With transition-state theory on ωB97M(2)//PBE0-D3(BJ), we obtain for the gas-phase reaction AlMe2(O2CH) → AlHMe2 + CO2 (remark: not checked against measurements) a log10 of the high-pressure-limit unimolecular rate constant k∞ in s⁻¹ at 200 °C of -6.9, a log10 of the high-pressure-limit unimolecular rate constant k∞ in s⁻¹ at 300 °C of -3.3 and a log10 of the high-pressure-limit unimolecular rate constant k∞ in s⁻¹ at 400 °C of -0.7.

Calculations on the gas-phase reaction SiH3(NsBu2) → SiH(NsBu2) + H2 with transition-state theory on PBE0-D3(BJ) (remark: not checked against measurements) yield a log10 of the high-pressure-limit unimolecular rate constant k∞ in s⁻¹ at 200 °C of -13.2, a log10 of the high-pressure-limit unimolecular rate constant k∞ in s⁻¹ at 300 °C of -8.6 and a log10 of the high-pressure-limit unimolecular rate constant k∞ in s⁻¹ at 400 °C of -5.3.

With transition-state theory on ωB97M(2)//PBE0-D3(BJ), we obtain for the gas-phase reaction InH2(OiPr) → InH + iPrOH (remark: not checked against measurements) a log10 of the high-pressure-limit unimolecular rate constant k∞ in s⁻¹ at 200 °C of -7.4, a log10 of the high-pressure-limit unimolecular rate constant k∞ in s⁻¹ at 300 °C of -3.8 and a log10 of the high-pressure-limit unimolecular rate constant k∞ in s⁻¹ at 400 °C of -1.2.

With transition-state theory on CCSD(T)//PBE0-D3(BJ), we obtain for the gas-phase reaction Sn(NMe2)4 → SnH(NMe2)3 + MeN=CH2 (remark: not checked against measurements) a log10 of the high-pressure-limit unimolecular rate constant k∞ in s⁻¹ at 200 °C of -12.1, a log10 of the high-pressure-limit unimolecular rate constant k∞ in s⁻¹ at 300 °C of -7.5 and a log10 of the high-pressure-limit unimolecular rate constant k∞ in s⁻¹ at 400 °C of -4.3.